First-principles data

According to r2SCAN, Ge3 La4 Ru1 [Pmm2] has a mean La Bader volume of 24.8 Å³, a mean Ru Bader volume of 24.7 Å³ and a mean Ge Bader volume of 28.4 Å³.
According to r2SCAN, Sr4AgAuN [Cmcm] has a mean Sr Bader volume of 22.0 Å³, a mean Ag Bader volume of 51.0 Å³, a mean Au Bader volume of 51.0 Å³ and a mean N Bader volume of 20.5 Å³.
According to r2SCAN, La2 O5 Zn2 [Pnma] has a mean La Bader volume of 18.6 Å³, a mean Zn Bader volume of 9.9 Å³ and a mean O Bader volume of 13.6 Å³.
According to r2SCAN, La2 Mn1 Sc1 Se5 [Cmc2_1] has a mean La Bader volume of 22.2 Å³, a mean Mn Bader volume of 13.6 Å³, a mean Sc Bader volume of 11.3 Å³ and a mean Se Bader volume of 30.7 Å³.
At the r2SCAN level, Ag1 Gd3 S7 Sn1 [P6_3] shows a mean Ag Bader volume of 17.8 Å³, a mean Gd Bader volume of 16.9 Å³, a mean Sn Bader volume of 16.1 Å³ and a mean S Bader volume of 25.7 Å³.
At the r2SCAN level, As4 Hf3 Ni2 Pd2 [Pm] shows a mean Hf Bader volume of 13.6 Å³, a mean Ni Bader volume of 12.6 Å³, a mean Pd Bader volume of 18.3 Å³ and a mean As Bader volume of 20.8 Å³.
According to r2SCAN, CuNiSe4 [P21/c] has a mean Cu Bader volume of 12.1 Å³, a mean Ni Bader volume of 11.6 Å³ and a mean Se Bader volume of 22.0 Å³.
At the r2SCAN level, Er4 O7 S3 Si2 [I4_1/amd] shows a mean Er Bader volume of 13.3 Å³, a mean Si Bader volume of 2.7 Å³, a mean O Bader volume of 12.8 Å³ and a mean S Bader volume of 25.7 Å³.